Calculated properties

crystal	space group	functional	result
Au8In2Al	#71	r²SCAN	ρλ product along the least favorable axis 16.0 ×10⁻¹⁶ Ω m²
Rb2BeF4	#62	r²SCAN shifted to the HSE06 gap	photon energy at which the direct absorption coefficient reaches 1 μm⁻¹ 9.53 eV; theoretical energy difference ΔE (absorption onset minus band gap) 0.35 eV; photon energy at which the direct absorption coefficient reaches 10 μm⁻¹ 10.24 eV; direct absorption coefficient at 589 nm 0.00 per μm; maximum theoretical PV efficiency for a 0.5-micrometer-thick absorber (direct absorption only) 0.0 %
Ca3Co2H12	P-3m1	r²SCAN	energy spacing of the two uppermost valence bands 0.00 eV
CsRb2Tl3Cl6	#12	HSE06	theoretical energy band gap 4.35 eV
La2Rh9B6	#191	r²SCAN	main component Vzz of the EFG tensor at La 19.9 ×10²¹ V/m²; quadrupole asymmetry parameter for lanthanum 0.00; La quadrupolar coupling constant CQ (absolute value) 98.9 MHz; highest ν_NQR(La) 21.2 MHz
Sc4Ga3Sn	#44	r²SCAN	reflectivity at 450 nm 41 %; reflectivity at 550 nm 44 %; reflectivity at 633 nm 52 %; reflectivity at 650 nm 52 %
IrPd8Pt2	#12	r²SCAN	net magnetization 0.30 T; spin polarisation at the Fermi level -18 %
Hf2Zr3P2Te4	#166	r²SCAN+rVV10	minimum Hf–P interatomic distance 2.59 angstrom; minimum Zr–P interatomic distance 2.59 angstrom; minimum Hf–Te interatomic distance 2.88 angstrom; minimum Zr–Te interatomic distance 2.91 angstrom
ZrAl	#123	r²SCAN	mean ε2 over 800–2500 nm (interband only, no Drude term) 23
Sc4PtGaO	Cmcm	r²SCAN	PDOS(EF) of scandium 3d orbitals per eV per atom of Sc 0.76; PDOS(EF) of platinum 5d orbitals per eV per atom of Pt 0.13; PDOS(EF) of gallium 4s orbitals per eV per atom of Ga 0.012; PDOS(EF) of gallium 4p orbitals per eV per atom of Ga 0.20; PDOS(EF) of oxygen 2p orbitals per eV per atom of O 0.018
NbV2Ru3	P4/mmm	r²SCAN	imaginary part of the dielectric constant due to interband transitions at 0.5 eV 77; imaginary part of the dielectric constant due to interband transitions at 0.75 eV 66; imaginary part of the dielectric constant due to interband transitions at 1 eV 46; imaginary part of the dielectric constant due to interband transitions at 1.25 eV 38; imaginary part of the dielectric constant due to interband transitions at 1.5 eV 37; imaginary part of the dielectric constant due to interband transitions at 2 eV 45
RbBr2Cl	#160	r²SCAN+rVV10	me* 1.20 mₑ
Sc4MgCu2Ag	#166	r²SCAN	main component Vzz of the EFG tensor at Mg -0.47 ×10²¹ V/m²; quadrupole asymmetry parameter for magnesium 0.00; Mg quadrupolar coupling constant CQ (absolute value) 2.25 MHz; highest ν_NQR(Mg) 0.674 MHz; main component Vzz of the EFG tensor at Cu 0.73 ×10²¹ V/m²; quadrupole asymmetry parameter for copper 0.00
Y2MnS4	Fd-3m	r²SCAN	elastic tensor component C11 94.7 GPa; elastic tensor component C12 53.3 GPa; elastic tensor component C44 31.8 GPa
Mg12ZnIn3	#123	r²SCAN	avg. Bader vol. (Mg) 11.6 Å^3; avg. Bader vol. (Zn) 41.3 Å^3; avg. Bader vol. (In) 55.1 Å^3
Ba3Fe2GaO9	P-3m1	r²SCAN+U	elastic tensor component C11 264 GPa; elastic tensor component C12 86.3 GPa; elastic tensor component C13 76.2 GPa; elastic tensor component C33 279 GPa; elastic tensor component C44 78.1 GPa; elastic tensor component C14 17.7 GPa
CsNiCoCl6	#149	r²SCAN+U+rVV10 shifted to the HSE06 gap	ordinary-ray index of refraction at a wavelength of 589 nm 1.93; refractive index n in the crystallographic c direction at λ = 589 nm 1.87
Rb2HgI2F2	#139	r²SCAN+rVV10	energy spacing of the two uppermost valence bands 0.00 eV
SrAg3Si	P4/nmm	r²SCAN	color coordinate L* 83; redness (a*) -6; b* coordinate in CIELAB colour space 2; CIELAB chroma C* 6
Fe5V(PO4)6	P1	HSE06	max. abs. magnetic moment per Fe atom (within atomic spheres) 4.15 μB; max. abs. magnetic moment per V atom (within atomic spheres) 0.79 μB
Ag4In5Ga	#12	r²SCAN	width of the energy range where the principal components of Re ε differ in sign 0.00 eV; mean ε2 over 800–2500 nm (interband only, no Drude term) 75
Y6MnTe2	#189	r²SCAN+rVV10	theoretical energy band gap 0.00 eV
BiAlGeO5	#55	HSE06	theoretical minimum direct band gap 3.30 eV; theoretical E_gap with SO coupling 3.00 eV; theoretical Eg^dir (with SOC) 3.00 eV
Rb4P2O7	#194	r²SCAN	minimum P–O interatomic distance 1.52 angstrom; minimum Rb–O interatomic distance 2.74 angstrom